Calculated properties

At the RPBE ΔSCF on r2SCAN+rVV10 geometries level, a Co atom (in C5H5Co; bonded to 5 C, and to 3 Co of the surface) of the adsorbed product of the step Co(C5H5)(CO)* → Co(C5H5)* + CO* (earlier: CoCp(CO)2 dissociates at its bond to CO) on bare Co(0001) (coverage 1.19 per nm²) (remark: its lab check passed, but had no case like this; its calibration, in a metal, may not carry over; the product may have lower forms; about the mean of a spin-split line; less sure for a transition metal in a compound) shows a BE(Co 2p3/2) relative to the Fermi edge with single-line experimental calibration of 778.25 eV.